Compound; Symmetry; Case; Method; Remark; Work function [eV]
Sc2C (discandium carbide); No. 166; (11-20) slab, 13.2 Å thick; PBEsol; -; 2.84
(100) ZrV2B2 surface; No. 139; 8.5 Å thick; mBEEF; -; 4.20
Ta2NbMo3; P4/mmm; (110) surface, 6.8 Å film; PBEsol; -; 4.70
(10-10) La3In2Ga surface; No. 164; 4.7 Å thick; HSE06; -; 3.01
Sr2PdIn2; -; (001) film, about 11 Å thick (on the ordered crystal's own axes); TASK; -; 2.73
(010) SnSiGe2 surface; No. 44; 13.6 Å film with H-terminated surfaces; PBEsol; doubtful; 4.12
(001) Hf6Fe5Ni surface; No. 71; 19.8 Å thick; PBEsol; -; 4.29
(100) AgAl surface; No. 123; 7.1 Å thick; vdW-DF; -; 3.76
LaCoAl; Pbcm; (100) surface, 5.6 Å film; r²SCAN+rVV10; -; 2.22
(110) CdSnBi2 surface; No. 122; 9.5 Å thick; r²SCAN+SOC; -; 4.13
ZrTe2 (zirconium ditelluride); No. 12; (010) slab, 5.8 Å thick; r²SCAN+SOC; -; 4.54
YScAs; P4/nmm; (101) surface, 7.2 Å film; PBEsol; -; 2.63
Ti5CuAl4; P4/mmm; (101) surface, 11.1 Å film; PBEsol; -; 3.82
(100) Pt4Ni3Sn surface; No. 139; 5.8 Å thick; AM05; -; 4.93
Ti2C (dititanium carbide); No. 62; (100) slab, 9.9 Å thick; BEEF-vdW; -; 2.93
(100) HfAu4Ga surface; No. 65; 7.3 Å thick; r²SCAN+SOC; -; 4.82
(100) LaSc2Ga4 surface; No. 71; 6.1 Å thick; r2SCAN; -; 3.52
(100) Ba5Sr4 surface; No. 139; 21.5 Å thick; HISS; -; 2.39
Ti5In4; -; (110) film, about 7 Å thick, with Pb for the outermost In; HSE06; -; 4.31
(001) MnAu2Sn6 surface; No. 71; 14.3 Å thick; PBEsol; -; 4.45
(101) Ru4FeIr4 surface; No. 139; 6.8 Å thick; r2SCAN; doubtful; 4.98
(001) AuHgS surface; No. 12; 19.4 Å thick; LDA; -; 5.09
(001) In3Se2S2 surface; No. 12; 6.6 Å thick; r2SCAN; -; 4.72
(0001) IrRh3Cu3 surface; No. 176; 4.3 Å thick; optB88-vdW; -; 5.25
La3IrPd2Sn3; P-62m; (10-10) surface, 19.6 Å film; BEEF-vdW; -; 2.94
CoSe (cobalt(II) selenide); -; sulfur substituting for selenium in a sheet, on 1 of 18 sublattice sites; PBEsol; -; 4.44
(100) AuAg4In surface; No. 12; 4.3 Å thick; r²SCAN+SOC; doubtful: the k-mesh, or the interpolation on it, may be too coarse; 4.09
(10-10) Sc3Zn4Si2 surface; No. 189; 11.1 Å thick; SOGGA; -; 3.34
AgSb2Te4; No. 166; freestanding sheet, 2-layer slab; HSE06+D3(BJ); -; 4.99
Rh2Sn3; P63/mmc; (11-20) surface, 4.2 Å film; HSE06; -; 4.45
Sc2CoSi2; P4/mbm; (100) surface, 15.2 Å film; PBEsol; -; 3.59
(11-20) B5P2AsSb2 surface; No. 160; 5.2 Å thick; MS0; -; 5.38